Simulation summary

Q: What does r2SCAN+rVV10 give for NaBeP in P4/nmm?
A: The enthalpy of formation is -0.57 eV atom⁻¹.

Task: estimate the r2SCAN meta-GGA result for CTeY2 in #166.
Answer: enthalpy of formation -1.09 eV atom⁻¹

Task: estimate the r2SCAN meta-GGA result for MoScTc2 in #225.
Answer: enthalpy of formation -0.19 eV atom⁻¹

Task: estimate the r2SCAN meta-GGA result for I17Li10Sc3Te in #120.
Answer: enthalpy of formation -1.38 eV atom⁻¹

Task: estimate the r2SCAN meta-GGA result for Ba2Mg in #140.
Answer: enthalpy of formation 0.01 eV atom⁻¹

Q: What does r2SCAN+rVV10 give for CeCd2O2F4 in P-3m1?
A: The enthalpy of formation is -2.92 eV atom⁻¹.

Task: estimate the r2SCAN meta-GGA result for Ca3Hg4Te in #166.
Answer: enthalpy of formation -0.83 eV atom⁻¹

Q: What does r2SCAN meta-GGA give for O9Y2Zr3 in #1?
A: The enthalpy of formation is -3.78 eV atom⁻¹.

Task: estimate the r2SCAN meta-GGA result for boron thiophosphate in #82.
Answer: enthalpy of formation -0.35 eV atom⁻¹

Experimentally, InSb (F-43m) has a formation enthalpy of -30.5 kJ/mol (zincblende, 300 K).
Task: estimate the r2SCAN meta-GGA result for zinc-blende indium monoantimonide in #216.
Answer: enthalpy of formation -0.25 eV atom⁻¹

Q: What does r2SCAN meta-GGA give for Tb4MgO4Cl6 in P-3m1?
A: The enthalpy of formation is -3.20 eV atom⁻¹.

Q: What does r2SCAN meta-GGA give for ZrAu2Zn in Fm-3m?
A: The enthalpy of formation is -0.51 eV atom⁻¹.